First-principles data

Cr4 V3 W5 (Imm2, orthorhombic) by SevenNet-0 (machine-learned potential) → enthalpy of formation -0.17 eV atom⁻¹
Ge3 Pd1 Pt5 (Amm2, orthorhombic) by PET-OMat-S (machine-learned potential) → enthalpy of formation -0.40 eV atom⁻¹
KBeSb (P-6m2) by AM05 → enthalpy of formation -0.17 eV atom⁻¹
Ga3 Ta2 Zn1 (R-3m, rhombohedral) by rev-vdW-DF2 → enthalpy of formation -0.08 eV atom⁻¹
SrBi2O4 (C2/m) by rVV10 → enthalpy of formation -1.87 eV atom⁻¹
La2SnSe (P4/mmm) by r2SCAN → enthalpy of formation -1.60 eV atom⁻¹
CsRbAu2Br2F4 (Cm) by r2SCAN (remark: doubtful: it relaxed to a cell whose proportions differ from the given one's by over 8%) → enthalpy of formation -1.65 eV atom⁻¹
Ag1 F6 Pt1 Rb1 (P312, trigonal) by rev-vdW-DF2 → enthalpy of formation -1.72 eV atom⁻¹
Ag2 La4 O1 (I4/mmm, tetragonal) by WC → enthalpy of formation -0.91 eV atom⁻¹
Pd1 Pt1 Si1 (F-43m, cubic) by LDA → enthalpy of formation -0.72 eV atom⁻¹
CuGeAsS (R3m) by PET-MAD-S 1.6 (machine-learned potential) → enthalpy of formation -0.27 eV atom⁻¹
Co1 Ni1 Pt2 (P2/m, monoclinic) by HSE06 → enthalpy of formation -0.40 eV atom⁻¹
BeLiVO4 (I-4) by PBEsol → enthalpy of formation -2.52 eV atom⁻¹
Cu2 La1 Mg1 (P6_3/mmc, hexagonal) by PET-OMat-S (machine-learned potential) → enthalpy of formation -0.19 eV atom⁻¹
N1 Zr6 (P-31m, trigonal) by optB88-vdW → enthalpy of formation -0.57 eV atom⁻¹
Ge2 S4 Sb1 Sc1 Se1 (Cm, monoclinic) by PBEsol → enthalpy of formation -0.70 eV atom⁻¹
Ga1 In1 Y1 Zr1 (F-43m, cubic) by HSE06 (remark: doubtful: it includes the strain energy of another functional's geometry) → enthalpy of formation -0.37 eV atom⁻¹
Au1 In3 Ni4 (P4/mmm, tetragonal) by r2SCAN+rVV10 → enthalpy of formation -0.11 eV atom⁻¹
Mg4SnGe3N8 (P1) by PBEsol → enthalpy of formation -0.61 eV atom⁻¹
Mo2 Sb1 Ti1 (P4_2/mmc, tetragonal) by r2SCAN → enthalpy of formation -0.21 eV atom⁻¹
C1 Mo1 Ti1 (R-3m, rhombohedral) by SG4 → enthalpy of formation -0.48 eV atom⁻¹
In1 Si1 Zr6 (Pm-3, cubic) by rev-vdW-DF2 → enthalpy of formation -0.29 eV atom⁻¹
Mg1 O6 S2 (R3, rhombohedral) by SevenNet-0+D3(BJ) (machine-learned potential) → enthalpy of formation -1.66 eV atom⁻¹
In1 Zn2 Zr1 (I-4m2, tetragonal) by rev-vdW-DF2 → enthalpy of formation -0.09 eV atom⁻¹
Ag1 F8 Y2 (C2/m, monoclinic) by PBEsol → enthalpy of formation -3.25 eV atom⁻¹
Al2 Ga2 N3 P1 (R3m, rhombohedral) by PBEsol → enthalpy of formation -0.70 eV atom⁻¹
Ca1 Sb1 Sc1 (P4/nmm, tetragonal) by OFR2 → enthalpy of formation -0.88 eV atom⁻¹
Al3 Ti2 Zn1 (P6_3/mmc, hexagonal) by r2SCAN → enthalpy of formation -0.40 eV atom⁻¹
Al5 La3 Ni1 (P-62m, hexagonal) by LDA → enthalpy of formation -0.43 eV atom⁻¹
F8 Mg1 O2 V2 (C2/m, monoclinic) by SCAN+rVV10 → enthalpy of formation -3.14 eV atom⁻¹
Br2 H4 O2 Sr1 (C2/m, monoclinic) by HSE06 → enthalpy of formation -1.51 eV atom⁻¹; vs measured: Br2 H4 O2 Sr1 (phase not stated): formation enthalpy = -1330 kJ/mol (single crystal)
Cu1 Pt1 Zr6 (Pm-3, cubic) by HSE06 → enthalpy of formation -0.28 eV atom⁻¹